DFT results

## CsGaS2-mC16 (C2/c, no. 15), (001) surface, 5.5 Å slab
PET-OMAD-S (machine-learned potential) results
surface energy: 0.38 J/m2

## LaSi2TaO8 (I-4m2, no. 119), (100) surface, 3.4 Å slab
HSE results
ionization potential: 7.74 eV

## ordered Ge0.625Si0.375 (P3m1, no. 156), neutral Ge_Si center (site 2 of 3), supercell size: 32 atoms
GGA-PBEsol results
mean outward shift of the defect site's first shell of neighbours: 0.034 Å
largest shift of a host atom: 0.043 Å

## CrF2 (P21/c, no. 14), (001) surface, 4.7 Å slab
GGA-PBE results
magnetic moment: 1.33 μB/atom

## KNa2AuO2 (Pnnm, no. 58), (001) surface, 4.0 Å slab
HSE06@PBE results
theoretical smallest direct gap: 2.635 eV

## Cd2PI (R3m, no. 160), (11-20) surface, 8.7 Å slab
GGA-PBEsol results
ionization potential: 5.34 eV

## tetragonal LaC2, (110) surface, 11.0 Å slab
r²SCAN results
density of states within about 0.2 eV of the Fermi level: 0.348 states/eV per atom

## In2GaAsSb2 (Imm2), (010) surface, 20.2 Å film
MACE-MPA-0 (machine-learned potential) results
surface energy: 0.38 J/m2

## Mg5Ge (R32, no. 155), (10-10) surface, 7.8 Å slab
GGA-PBE results
density of states within about 0.2 eV of the Fermi level: 0.425 states/eV per atom

## GeSi2N4 (Pm, no. 6), neutral Va_Si center (site 1 of 4), supercell size: 28 atoms
GGA-PBE results
theoretical widest gap near the Fermi level: 2.659 eV
theoretical gap between filled and empty levels: 0.000 eV

## Pb6S5Se (P-3m1, no. 164), (10-10) surface, 3.7 Å slab
GGA-PBEsol results
theoretical smallest direct gap: 0.982 eV

## Ge2N2O (Cmc21, no. 36), (110) surface, 14.8 Å slab
MACE-MPA-0 (machine-learned potential) results
surface energy: 1.22 J/m2